| compound | symmetry | system | theory | result | experimental value |
|---|---|---|---|---|---|
| tetragonal Fe4Zn5(100) surface | I4/mmm, No. 139 | - | r2SCAN | surface energy 1.56 J/m² | - |
| ZrAu2 | I4/mmm | (110) surface | r2SCAN | electron work function 4.39 eV | - |
| tetragonal CsLiUF8(100) surface | I-4, No. 82 | - | r2SCAN | surface energy 0.21 J/m² | - |
| La2Te | R-3m | - | r²SCAN+rVV10 | volume 38.0 Å3/atom | - |
| YIn7Sb24S48 | Cm | - | HSE06+D3 | formation energy from the elements -0.34 eV atom⁻¹ | - |
| orthorhombic CaLaAuSi3 | Fmmm, No. 69 | - | r2SCAN | mass per unit volume 5.83 g/cm³; energy relative to the most stable decomposition products -5 meV per atom; cohesive energy (E_coh) 4.71 eV atom⁻¹; density of states at the Fermi level 0.38 per eV per atom | - |
| orthorhombic calcium ferrite (CaFe2O4) | Cmcm, No. 63 | (110) surface plane | r²SCAN+U | surface energy 1.02 J/m² | - |
| 2H-barium cobaltite | P6_3/mmc, No. 194 | - | r2SCAN | mass per unit volume 6.22 g/cm³; energy relative to the most stable decomposition products -61 meV per atom; cohesive energy (E_coh) 5.11 eV atom⁻¹; density of states at the Fermi level 0.50 per eV per atom | density 6.1 g/cm³ (BaNiO3 type) |